Relaxed structures from a DFT study of Pt on Al's site in Al2O3 (R-3c)

They can include metastable forms and reference structures, such as a clean host or a free molecule. Learned potentials proposed many of the starting structures, and made any amorphous part.

A periodic cell (Al75O114Pt, charge +2, net moment 1 μB), relaxed in HSE06:
190
Lattice="4.7596 10.9917 -4.3321 7.1393 -9.6178 -4.3321 -11.8989 -1.374 -4.3321" pbc="T T T"
Al 0.003 0.003 -11.095
Al 0.012 -2.761 -10.604
Al -2.376 1.395 -10.606
Al 2.38 1.375 -10.59
O -3.119 -2.873 -9.763
O -0.723 -1.264 -9.757
O -3.308 0.013 -9.76
O 1.46 -0.007 -9.751
O 6.219 -0.001 -9.754
O -3.104 5.389 -9.753
O -3.124 -5.382 -9.743
O -0.932 -4.115 -9.737
O 1.651 -2.863 -9.749
O 4.033 -1.263 -9.745
O -0.734 1.251 -9.734
O 4.03 1.261 -9.746
O -3.106 2.865 -9.748
O 1.648 2.858 -9.746
O -0.92 4.126 -9.75
Al -2.39 -1.378 -9.083
Al -4.783 -5.508 -8.914
Al 0.004 -5.499 -8.908
Al 2.392 -1.386 -8.91
Al 7.136 -1.376 -8.913
Al 4.762 2.746 -8.904
Al -4.756 2.768 -8.91
Al -0.002 2.752 -8.907
Al -2.4 6.868 -8.902
Al -2.397 -4.175 -8.458
Al -4.799 0.048 -8.455
Al 0.056 0.005 -8.455
Al -4.759 -8.241 -8.422
Al 2.391 -4.131 -8.434
Al 4.756 0 -8.421
Al 9.519 0 -8.432
Al -2.38 4.136 -8.434
Al 2.38 4.095 -8.418
Al -4.763 8.247 -8.422
O -3.84 -9.612 -7.578
O -6.408 -8.352 -7.58
O -1.656 -8.355 -7.578
O 0.727 -6.762 -7.58
O -4.03 -6.74 -7.58
O -6.207 -5.478 -7.58
O -1.457 -5.494 -7.578
O 3.306 -5.502 -7.586
O 0.745 -4.251 -7.586
O 5.487 -4.233 -7.584
O -1.59 -2.651 -7.62
O -6.456 -2.638 -7.597
O 3.103 -2.638 -7.584
O 7.863 -2.635 -7.589
O -3.888 -1.414 -7.624
O 0.917 -1.376 -7.579
O 5.68 -1.374 -7.583
O 10.439 -1.371 -7.581
O -6.415 -0.111 -7.577
O -1.669 -0.072 -7.602
O 3.104 -0.114 -7.581
O 7.869 -0.112 -7.582
O -4.027 1.48 -7.578
O 0.726 1.484 -7.579
O 5.487 1.483 -7.582
O 10.245 1.485 -7.583
O -6.214 2.747 -7.58
O 3.304 2.741 -7.578
O 8.065 2.749 -7.588
O -1.453 2.767 -7.587
O -4.027 4.007 -7.583
O 0.731 4.008 -7.58
O 5.49 4.006 -7.579
O -6.413 5.606 -7.58
O -1.648 5.617 -7.59
O 3.116 5.591 -7.569
O -3.841 6.869 -7.584
O 0.931 6.873 -7.592
O -6.414 8.13 -7.585
O -1.674 8.135 -7.576
O -4.037 9.732 -7.579
O -4.01 -4.194 -7.541
Al -4.888 -2.781 -6.763
Al 9.515 -2.751 -6.766
Al 7.134 1.379 -6.765
Al -7.136 -6.862 -6.745
Al -2.377 -6.874 -6.736
Al 2.38 -6.87 -6.739
Al 0.096 -2.79 -6.728
Al 4.754 -2.752 -6.75
Al -7.146 1.381 -6.736
Al 2.383 1.374 -6.735
Al -2.392 1.474 -6.729
Al -4.758 5.494 -6.745
Al -0.002 5.492 -6.738
Al 4.77 5.484 -6.726
Al -2.396 9.622 -6.728
Al 0.006 -5.516 -6.258
Al 4.756 -5.498 -6.259
Al -7.169 -1.356 -6.258
Pt -2.378 -1.388 -6.345
Al 2.394 -1.359 -6.257
Al 7.118 -1.378 -6.276
Al -9.523 2.746 -6.257
Al -4.781 2.754 -6.256
Al 0.013 2.756 -6.256
Al 4.757 2.751 -6.258
Al -2.384 6.867 -6.254
Al 7.142 6.872 -6.257
Al 2.375 -9.612 -6.242
Al -4.747 -5.508 -6.249
Al 2.379 6.865 -6.229
O 4.03 -9.734 -5.426
O 1.649 -8.132 -5.416
O 6.409 -8.133 -5.416
O -0.925 -6.872 -5.411
O 3.836 -6.873 -5.422
O -3.099 -5.607 -5.406
O 1.652 -5.61 -5.416
O 6.404 -5.611 -5.413
O -5.471 -3.997 -5.41
O -0.712 -4.002 -5.421
O 4.031 -4.011 -5.419
O -3.223 -2.772 -5.367
O -8.06 -2.744 -5.416
O 1.469 -2.745 -5.41
O 6.217 -2.746 -5.41
O -10.248 -1.485 -5.413
O -5.471 -1.507 -5.434
O -0.662 -1.466 -5.407
O 4.032 -1.486 -5.423
O -7.872 0.117 -5.41
O -3.146 0.145 -5.4
O 1.654 0.118 -5.412
O 6.417 0.116 -5.406
O -10.446 1.378 -5.41
O -5.691 1.372 -5.413
O -0.939 1.373 -5.425
O 3.839 1.377 -5.414
O -7.873 2.641 -5.413
O -3.118 2.636 -5.41
O 1.652 2.636 -5.412
O 6.413 2.645 -5.418
O -5.491 4.235 -5.418
O -0.73 4.232 -5.417
O 4.033 4.235 -5.41
O -3.302 5.493 -5.419
O 1.455 5.495 -5.416
O 6.218 5.502 -5.413
O -0.728 6.758 -5.425
O 4.031 6.759 -5.415
O 1.65 8.357 -5.423
O 6.412 8.358 -5.419
O 3.834 9.615 -5.421
Al 4.758 -8.242 -4.582
Al 2.388 -4.135 -4.57
Al -9.525 0.002 -4.57
Al 4.747 0.002 -4.582
Al -2.377 4.131 -4.571
Al 2.38 4.123 -4.571
Al 4.763 8.244 -4.578
Al -2.314 -4.199 -4.514
Al -4.813 -0.001 -4.547
Al 0.026 0.047 -4.541
Al 2.38 -6.87 -4.092
Al 0.031 -2.763 -4.054
Al 4.738 -2.757 -4.11
Al -7.154 1.38 -4.088
Al -2.372 1.394 -4.054
Al 2.388 1.385 -4.088
Al -0.002 5.494 -4.092
Al 4.759 5.494 -4.087
Al -4.815 -2.765 -4.039
O 3.114 -5.384 -3.252
O -1.639 -2.863 -3.261
O 3.102 -2.861 -3.253
O -4.025 -1.283 -3.282
O -6.222 -0.007 -3.252
O -1.459 -0.002 -3.261
O -4.034 1.251 -3.252
O 0.927 -4.134 -3.245
O 0.729 -1.257 -3.249
O 3.295 0.007 -3.247
O 0.729 1.269 -3.247
O -1.645 2.866 -3.247
O 3.108 2.865 -3.245
O 0.923 4.125 -3.246
O 3.107 5.385 -3.247
Al -2.377 -1.376 -2.407
Al 2.38 -1.374 -2.405
Al 0.004 2.755 -2.4
Al 0.002 0.001 -1.91

A periodic cell (Al75O114Pt, charge +1), relaxed in HSE06:
190
Lattice="4.7596 10.9917 -4.3321 7.1393 -9.6178 -4.3321 -11.8989 -1.374 -4.3321" pbc="T T T"
Al 0.003 0 -11.091
Al 0.01 -2.758 -10.602
Al -2.376 1.388 -10.602
Al 2.383 1.373 -10.591
O -3.117 -5.386 -9.751
O -3.113 -2.868 -9.763
O -0.72 -1.262 -9.763
O -3.307 0.008 -9.763
O 1.463 -0.006 -9.751
O -0.929 -4.12 -9.743
O 1.651 -2.861 -9.749
O 4.034 -1.263 -9.747
O 6.218 0 -9.749
O -0.728 1.256 -9.743
O 4.031 1.261 -9.746
O -3.108 2.861 -9.749
O 1.65 2.854 -9.746
O -0.924 4.118 -9.749
O -3.11 5.383 -9.749
Al -2.38 -1.374 -9.036
Al -4.774 -5.502 -8.908
Al 0.002 -5.498 -8.906
Al 2.391 -1.383 -8.908
Al 7.138 -1.376 -8.912
Al 4.76 2.747 -8.905
Al -4.758 2.763 -8.908
Al 0 2.751 -8.906
Al -2.391 6.867 -8.903
Al -4.759 -8.244 -8.424
Al -2.398 -4.167 -8.45
Al 2.388 -4.127 -8.43
Al -4.79 0.038 -8.45
Al 0.048 0.007 -8.45
Al 4.759 0.001 -8.424
Al 9.519 0 -8.434
Al -2.38 4.132 -8.43
Al 2.379 4.109 -8.421
Al -4.759 8.245 -8.424
O -3.838 -9.617 -7.582
O -6.41 -8.356 -7.582
O -1.655 -8.356 -7.58
O -4.032 -6.757 -7.581
O 0.725 -6.758 -7.58
O -6.217 -5.495 -7.583
O -1.459 -5.499 -7.581
O 3.304 -5.497 -7.582
O -4.031 -4.233 -7.583
O 0.74 -4.245 -7.584
O 5.488 -4.233 -7.583
O -1.597 -2.663 -7.627
O -6.427 -2.641 -7.584
O 3.107 -2.636 -7.583
O 7.866 -2.636 -7.587
O -3.888 -1.408 -7.627
O 0.921 -1.375 -7.583
O 5.681 -1.373 -7.582
O 10.441 -1.373 -7.584
O -6.413 -0.109 -7.581
O -1.655 -0.051 -7.627
O 3.108 -0.113 -7.581
O 7.869 -0.112 -7.584
O -4.03 1.485 -7.583
O 0.732 1.486 -7.581
O 5.488 1.485 -7.582
O 10.247 1.485 -7.584
O -6.216 2.748 -7.581
O 3.304 2.745 -7.58
O 8.063 2.749 -7.587
O -1.454 2.764 -7.584
O -4.03 4.009 -7.583
O 0.73 4.007 -7.58
O 5.488 4.008 -7.58
O -6.411 5.607 -7.582
O -1.652 5.61 -7.582
O 3.111 5.602 -7.581
O -3.838 6.87 -7.583
O 0.922 6.863 -7.575
O -6.41 8.13 -7.587
O -1.657 8.133 -7.579
O -4.033 9.73 -7.58
Al 9.517 -2.751 -6.759
Al 7.137 1.377 -6.759
Al -7.141 -6.867 -6.743
Al -2.381 -6.875 -6.736
Al 2.377 -6.866 -6.737
Al -4.821 -2.795 -6.726
Al 0.071 -2.777 -6.726
Al 4.758 -2.751 -6.743
Al -7.144 1.378 -6.736
Al 2.385 1.375 -6.736
Al -2.391 1.45 -6.726
Al -4.757 5.496 -6.743
Al -0.002 5.492 -6.737
Al 4.762 5.491 -6.735
Al -2.385 9.618 -6.735
Al -4.757 -5.512 -6.255
Al -0.001 -5.507 -6.256
Al 4.758 -5.496 -6.257
Al -7.149 -1.368 -6.256
Pt -2.38 -1.374 -6.343
Al 2.392 -1.363 -6.256
Al 7.125 -1.377 -6.27
Al -9.522 2.745 -6.259
Al -4.776 2.754 -6.255
Al 0.01 2.753 -6.256
Al 4.758 2.751 -6.259
Al -2.379 6.869 -6.257
Al 7.14 6.871 -6.257
Al 2.379 -9.614 -6.248
Al 2.377 6.868 -6.248
O 4.032 -9.73 -5.42
O 1.649 -8.131 -5.413
O 6.41 -8.133 -5.417
O -0.924 -6.873 -5.413
O 3.836 -6.869 -5.417
O -3.107 -5.619 -5.412
O 1.649 -5.608 -5.415
O 6.408 -5.611 -5.415
O -5.498 -4.023 -5.413
O -0.724 -4.002 -5.422
O 4.032 -4.01 -5.417
O -3.338 -2.826 -5.396
O -8.062 -2.746 -5.415
O 1.473 -2.75 -5.413
O 6.215 -2.748 -5.417
O -10.247 -1.485 -5.413
O -5.484 -1.494 -5.422
O -0.644 -1.477 -5.396
O 4.034 -1.485 -5.417
O -7.87 0.114 -5.413
O 1.66 0.118 -5.412
O 6.415 0.116 -5.411
O -3.159 0.181 -5.396
O -10.443 1.374 -5.414
O -5.692 1.378 -5.412
O -0.933 1.374 -5.422
O 3.842 1.376 -5.414
O -7.873 2.64 -5.414
O 1.654 2.636 -5.414
O 6.413 2.644 -5.419
O -3.115 2.651 -5.413
O -5.491 4.236 -5.417
O -0.728 4.232 -5.415
O 4.032 4.235 -5.414
O -3.303 5.497 -5.417
O 1.457 5.494 -5.413
O 6.216 5.499 -5.415
O -0.73 6.756 -5.417
O 4.03 6.759 -5.417
O 1.65 8.357 -5.42
O 6.412 8.356 -5.417
O 3.836 9.616 -5.42
Al 4.758 -8.242 -4.58
Al 2.387 -4.13 -4.571
Al -9.521 0 -4.573
Al 4.757 -0.001 -4.574
Al -2.377 4.132 -4.571
Al 2.38 4.123 -4.573
Al 4.761 8.244 -4.58
Al -2.361 -4.159 -4.549
Al -4.802 0.002 -4.549
Al 0.022 0.035 -4.549
Al 2.378 -6.87 -4.092
Al -4.774 -2.755 -4.064
Al 0.013 -2.757 -4.064
Al 4.751 -2.753 -4.098
Al -7.151 1.38 -4.089
Al -2.379 1.39 -4.064
Al 2.391 1.38 -4.089
Al 0.001 5.494 -4.092
Al 4.759 5.495 -4.092
O 3.108 -5.385 -3.251
O -1.651 -2.86 -3.259
O -4.032 -1.262 -3.259
O -1.457 0 -3.259
O 0.924 -4.127 -3.247
O 3.106 -2.862 -3.25
O 0.734 -1.259 -3.243
O -6.224 0 -3.249
O 3.303 0.003 -3.248
O -4.037 1.265 -3.243
O 0.732 1.267 -3.249
O -1.648 2.864 -3.247
O 3.109 2.863 -3.248
O 0.923 4.123 -3.248
O 3.109 5.384 -3.25
Al -2.38 -1.374 -2.413
Al 2.384 -1.374 -2.405
Al 0.003 2.752 -2.403
Al 0.003 -0.002 -1.916

A periodic cell (Al75O114Pt, charge +1), relaxed in HSE06:
190
Lattice="4.7596 10.9917 -4.3321 7.1393 -9.6178 -4.3321 -11.8989 -1.374 -4.3321" pbc="T T T"
Al 0.003 0 -11.092
Al 0.01 -2.759 -10.603
Al -2.376 1.388 -10.603
Al 2.383 1.373 -10.592
O -3.117 -5.386 -9.751
O -3.113 -2.868 -9.764
O -0.72 -1.262 -9.764
O -3.307 0.008 -9.764
O 1.463 -0.006 -9.751
O -0.928 -4.12 -9.744
O 1.652 -2.862 -9.75
O 4.035 -1.263 -9.747
O 6.218 0 -9.75
O -0.728 1.256 -9.744
O 4.031 1.26 -9.747
O -3.107 2.861 -9.75
O 1.65 2.853 -9.747
O -0.923 4.118 -9.75
O -3.109 5.383 -9.749
Al -2.38 -1.374 -9.037
Al -4.774 -5.502 -8.908
Al 0.002 -5.498 -8.906
Al 2.392 -1.383 -8.908
Al 7.138 -1.376 -8.912
Al 4.76 2.746 -8.905
Al -4.757 2.763 -8.908
Al 0 2.751 -8.906
Al -2.39 6.867 -8.903
Al -2.398 -4.167 -8.45
Al -4.79 0.038 -8.45
Al 0.048 0.007 -8.45
Al -4.759 -8.244 -8.424
Al 2.388 -4.127 -8.431
Al 4.759 0 -8.424
Al 9.519 0 -8.434
Al -2.38 4.132 -8.431
Al 2.38 4.109 -8.422
Al -4.759 8.245 -8.425
O -3.838 -9.617 -7.582
O -6.41 -8.356 -7.582
O -1.655 -8.357 -7.58
O -4.032 -6.758 -7.581
O 0.725 -6.759 -7.58
O -6.217 -5.495 -7.584
O -1.459 -5.499 -7.581
O 3.305 -5.497 -7.582
O -4.031 -4.233 -7.583
O 0.741 -4.245 -7.584
O 5.489 -4.234 -7.583
O -1.597 -2.663 -7.628
O -6.427 -2.641 -7.584
O 3.108 -2.637 -7.584
O 7.866 -2.636 -7.587
O -3.888 -1.408 -7.628
O 0.922 -1.375 -7.583
O 5.681 -1.373 -7.582
O 10.441 -1.373 -7.585
O -6.412 -0.109 -7.581
O -1.655 -0.051 -7.628
O 3.109 -0.113 -7.581
O 7.869 -0.112 -7.585
O -4.03 1.486 -7.583
O 0.732 1.486 -7.581
O 5.488 1.485 -7.583
O 10.247 1.485 -7.585
O -6.216 2.748 -7.581
O 3.305 2.745 -7.58
O 8.063 2.749 -7.587
O -1.453 2.764 -7.584
O -4.03 4.009 -7.584
O 0.731 4.007 -7.58
O 5.489 4.008 -7.58
O -6.411 5.607 -7.582
O -1.652 5.61 -7.582
O 3.111 5.602 -7.581
O -3.838 6.87 -7.583
O 0.923 6.863 -7.575
O -6.41 8.13 -7.587
O -1.657 8.133 -7.579
O -4.032 9.73 -7.58
Al 9.518 -2.751 -6.76
Al 7.137 1.376 -6.76
Al -7.141 -6.868 -6.743
Al -2.381 -6.876 -6.736
Al 2.378 -6.866 -6.737
Al -4.821 -2.795 -6.727
Al 0.071 -2.777 -6.727
Al 4.758 -2.751 -6.743
Al -7.143 1.378 -6.736
Al 2.385 1.375 -6.736
Al -2.39 1.45 -6.727
Al -4.757 5.496 -6.743
Al -0.002 5.492 -6.737
Al 4.762 5.491 -6.735
Al -2.385 9.618 -6.735
Al -4.757 -5.513 -6.256
Al -0.001 -5.507 -6.257
Al 4.758 -5.496 -6.258
Al -7.149 -1.368 -6.257
Pt -2.38 -1.374 -6.343
Al 2.393 -1.364 -6.256
Al 7.125 -1.378 -6.271
Al -9.521 2.745 -6.259
Al -4.775 2.754 -6.256
Al 0.01 2.753 -6.257
Al 4.758 2.751 -6.259
Al -2.379 6.868 -6.257
Al 7.14 6.871 -6.257
Al 2.379 -9.614 -6.248
Al 2.377 6.867 -6.248
O 4.033 -9.73 -5.421
O 1.65 -8.132 -5.413
O 6.411 -8.133 -5.418
O -0.924 -6.873 -5.414
O 3.836 -6.869 -5.417
O -3.107 -5.619 -5.412
O 1.649 -5.609 -5.415
O 6.408 -5.611 -5.415
O -5.498 -4.023 -5.414
O -0.724 -4.002 -5.422
O 4.032 -4.011 -5.417
O -3.338 -2.826 -5.396
O -8.061 -2.746 -5.415
O 1.473 -2.75 -5.414
O 6.215 -2.748 -5.417
O -10.246 -1.485 -5.413
O -5.484 -1.494 -5.422
O -0.644 -1.478 -5.397
O 4.034 -1.485 -5.417
O -7.87 0.114 -5.414
O 1.66 0.118 -5.412
O 6.416 0.115 -5.412
O -3.158 0.181 -5.397
O -10.443 1.374 -5.415
O -5.692 1.378 -5.412
O -0.932 1.374 -5.422
O 3.843 1.376 -5.414
O -7.873 2.639 -5.414
O 1.654 2.636 -5.414
O 6.413 2.644 -5.419
O -3.115 2.651 -5.414
O -5.491 4.236 -5.417
O -0.727 4.232 -5.415
O 4.032 4.235 -5.415
O -3.302 5.497 -5.417
O 1.458 5.494 -5.413
O 6.216 5.499 -5.415
O -0.729 6.756 -5.417
O 4.03 6.758 -5.418
O 1.651 8.357 -5.421
O 6.412 8.356 -5.417
O 3.836 9.616 -5.421
Al 4.759 -8.242 -4.58
Al 2.387 -4.13 -4.571
Al -9.521 0 -4.573
Al 4.757 -0.001 -4.574
Al -2.376 4.132 -4.571
Al 2.381 4.123 -4.573
Al 4.762 8.243 -4.58
Al -2.36 -4.159 -4.55
Al -4.801 0.002 -4.55
Al 0.023 0.035 -4.55
Al 2.378 -6.87 -4.093
Al -4.774 -2.755 -4.064
Al 0.013 -2.757 -4.064
Al 4.751 -2.753 -4.098
Al -7.151 1.38 -4.09
Al -2.379 1.39 -4.064
Al 2.391 1.38 -4.09
Al 0.001 5.494 -4.092
Al 4.759 5.495 -4.092
O 3.109 -5.385 -3.251
O -1.651 -2.861 -3.26
O 3.107 -2.862 -3.25
O -4.031 -1.262 -3.259
O -1.457 0 -3.26
O 3.109 5.384 -3.25
O 0.925 -4.128 -3.247
O 0.734 -1.259 -3.243
O -6.223 0 -3.249
O 3.304 0.003 -3.248
O -4.036 1.265 -3.243
O 0.732 1.267 -3.249
O -1.647 2.864 -3.247
O 3.11 2.863 -3.248
O 0.924 4.123 -3.248
Al -2.38 -1.374 -2.413
Al 2.384 -1.374 -2.405
Al 0.003 2.752 -2.403
Al 0.003 -0.002 -1.916

A periodic cell (Al75O114Pt, net moment 1 μB), relaxed in HSE06:
190
Lattice="4.7596 10.9917 -4.3321 7.1393 -9.6178 -4.3321 -11.8989 -1.374 -4.3321" pbc="T T T"
Al 0.002 0.005 -11.1
Al 0.006 -2.75 -10.601
Al -2.371 1.383 -10.604
Al 2.387 1.374 -10.596
O -0.922 -4.122 -9.751
O -3.1 -2.85 -9.751
O -0.712 -1.256 -9.785
O -3.318 0.007 -9.784
O 1.473 -0.004 -9.758
O -0.694 1.29 -9.81
O -3.108 2.856 -9.751
O -0.929 4.12 -9.753
O -3.113 -5.38 -9.748
O 1.652 -2.861 -9.75
O 4.033 -1.263 -9.745
O 6.218 0 -9.748
O 4.034 1.261 -9.747
O 1.658 2.85 -9.75
O -3.124 5.372 -9.745
Al -2.359 -1.335 -8.967
Al -4.767 -5.499 -8.903
Al 0.001 -5.494 -8.905
Al 2.388 -1.38 -8.906
Al 7.137 -1.376 -8.904
Al 4.761 2.747 -8.905
Al -4.759 2.756 -8.905
Al 0.001 2.754 -8.917
Al -2.409 6.858 -8.902
Al 0.046 0.024 -8.469
Al -4.76 -8.243 -8.427
Al -2.392 -4.14 -8.44
Al 2.386 -4.125 -8.427
Al -4.782 0.024 -8.444
Al 4.762 0.001 -8.423
Al 9.517 -0.001 -8.436
Al -2.381 4.126 -8.427
Al 2.378 4.106 -8.423
Al -4.761 8.247 -8.426
O -1.63 0.054 -7.788
O -3.828 -9.619 -7.599
O -6.416 -8.351 -7.595
O -1.651 -8.354 -7.582
O -4.033 -6.762 -7.583
O 0.725 -6.756 -7.58
O -6.221 -5.503 -7.591
O -1.461 -5.496 -7.581
O 3.304 -5.494 -7.58
O -4.036 -4.24 -7.585
O 0.74 -4.241 -7.581
O 5.49 -4.234 -7.579
O -1.582 -2.663 -7.632
O -6.421 -2.64 -7.579
O 3.112 -2.635 -7.584
O 7.869 -2.634 -7.577
O -3.896 -1.393 -7.623
O 0.928 -1.366 -7.587
O 5.683 -1.372 -7.579
O 10.442 -1.374 -7.59
O -6.416 -0.107 -7.582
O 3.114 -0.111 -7.58
O 7.868 -0.113 -7.588
O -4.036 1.488 -7.584
O 0.747 1.495 -7.593
O 5.49 1.487 -7.583
O 10.246 1.487 -7.599
O -6.219 2.749 -7.579
O 3.308 2.745 -7.58
O -1.447 2.772 -7.588
O 8.061 2.752 -7.593
O -4.034 4.009 -7.585
O 0.732 4.006 -7.578
O 5.488 4.01 -7.58
O -6.412 5.607 -7.583
O -1.662 5.602 -7.569
O 3.107 5.596 -7.579
O -3.845 6.869 -7.582
O -6.409 8.132 -7.595
O -1.662 8.125 -7.572
O -4.028 9.73 -7.582
O 0.908 6.838 -7.528
Al -2.37 1.405 -6.762
Al 7.142 1.377 -6.754
Al -7.143 -6.87 -6.743
Al -2.384 -6.873 -6.736
Al 2.376 -6.865 -6.736
Al -4.792 -2.785 -6.705
Al 0.053 -2.76 -6.727
Al 4.763 -2.748 -6.738
Al 9.522 -2.744 -6.747
Al -7.14 1.377 -6.735
Al 2.387 1.375 -6.737
Al -4.76 5.493 -6.74
Al -0.011 5.478 -6.723
Al 4.756 5.492 -6.735
Al -2.382 9.616 -6.735
Al 2.38 -9.614 -6.253
Al -4.766 -5.503 -6.251
Al -0.004 -5.498 -6.256
Al 4.76 -5.495 -6.259
Al -7.142 -1.373 -6.256
Pt -2.369 -1.368 -6.288
Al 2.39 -1.367 -6.256
Al 7.14 -1.371 -6.257
Al -4.761 2.747 -6.254
Al 0.009 2.746 -6.266
Al -9.521 2.751 -6.257
Al 4.761 2.75 -6.258
Al -2.379 6.868 -6.254
Al 7.134 6.867 -6.259
Al 2.365 6.863 -6.247
O 4.031 -9.73 -5.423
O 1.648 -8.131 -5.412
O 6.411 -8.133 -5.422
O -0.92 -6.872 -5.414
O 3.836 -6.866 -5.418
O -3.113 -5.643 -5.408
O 1.649 -5.608 -5.414
O 6.412 -5.609 -5.419
O -5.562 -4.053 -5.42
O -0.73 -4.005 -5.416
O 4.036 -4.011 -5.416
O 1.485 -2.759 -5.418
O -8.071 -2.746 -5.412
O 6.219 -2.746 -5.416
O -10.247 -1.483 -5.414
O -5.496 -1.495 -5.414
O -0.599 -1.483 -5.369
O 4.035 -1.486 -5.415
O -7.87 0.114 -5.415
O 1.669 0.12 -5.411
O 6.408 0.117 -5.417
O -3.163 0.221 -5.372
O -10.441 1.376 -5.418
O -5.694 1.379 -5.41
O -0.922 1.368 -5.433
O 3.845 1.377 -5.414
O -7.873 2.64 -5.413
O 1.655 2.636 -5.414
O 6.409 2.644 -5.418
O -3.105 2.664 -5.421
O -5.489 4.234 -5.416
O -0.724 4.229 -5.411
O 4.03 4.233 -5.413
O -3.305 5.499 -5.413
O 1.458 5.488 -5.396
O 6.212 5.495 -5.415
O -0.736 6.753 -5.401
O 4.026 6.756 -5.418
O 1.648 8.357 -5.415
O 6.41 8.352 -5.416
O 3.834 9.614 -5.423
O -3.447 -2.958 -5.348
Al 4.757 -8.242 -4.583
Al -2.382 -4.166 -4.552
Al 2.389 -4.128 -4.572
Al -9.519 0.002 -4.576
Al -4.793 -0.007 -4.553
Al 0.025 0.032 -4.554
Al 4.761 -0.002 -4.57
Al -2.376 4.13 -4.574
Al 2.381 4.119 -4.568
Al 4.759 8.242 -4.58
Al 2.377 -6.87 -4.094
Al -4.775 -2.79 -4.062
Al 0.007 -2.752 -4.069
Al 4.758 -2.75 -4.091
Al -7.146 1.381 -4.09
Al -2.388 1.39 -4.083
Al 2.393 1.378 -4.091
Al 0.004 5.496 -4.084
Al 4.758 5.494 -4.09
O 3.105 -5.386 -3.252
O -1.66 -2.866 -3.257
O -4.038 -1.269 -3.256
O -1.455 0.003 -3.259
O 0.735 1.267 -3.251
O -1.648 2.862 -3.25
O 0.922 -4.126 -3.246
O 3.109 -2.863 -3.247
O 0.741 -1.261 -3.23
O -6.224 0.001 -3.247
O 3.305 0.002 -3.247
O -4.041 1.27 -3.232
O 3.11 2.863 -3.248
O 0.924 4.121 -3.243
O 3.11 5.384 -3.246
Al -2.384 -1.376 -2.422
Al 2.385 -1.375 -2.402
Al 0.002 2.749 -2.405
Al 0.002 -0.005 -1.921
